Computed values

Calculations on FeMoCo16 [C2/m] with EAM (force field) yield an incompressibility of 166 GPa. Calculations on LaPdGa [P-6m2] with DFT-HSE06 yield an incompressibility of 76 GPa. Calculations on IrCo2Ni [P-6m2] with PET-OMat-S (machine-learned potential) yield an incompressibility of 203 GPa. Calculations on ScCuS2 [P3m1] with DFT-PBEsol yield an incompressibility of 97 GPa. Calculations on YSnSbO6 [P-31m] with SevenNet-0 (machine-learned potential) yield an incompressibility of 114 GPa. With DFT-PBEsol, we obtain for Li2TlCl3 [P-4m2] an incompressibility of 27 GPa. With DFT-PBEsol, we obtain for Cu2SbTe3 [Cc] an incompressibility of 39 GPa. Calculations on MoWCo3Pt4 [Cm] with DFT-r2SCAN (remark: doubtful) yield an incompressibility of 254 GPa. Calculations on Pd2Bi [P-62m] with DFT-PBEsol yield an incompressibility of 128 GPa. Calculations on ZrAgAl [P-62m] with PET-OMAD-S (machine-learned potential) yield an incompressibility of 118 GPa. Calculations on Ca5Pd4Au [P4/mmm] with DFT-PBEsol yield an incompressibility of 62 GPa. With MACE-MPA-0+D3(BJ) (machine-learned potential), we obtain for MgV2Cl6 [C2/m] (remark: not the ground state) an incompressibility of 26 GPa.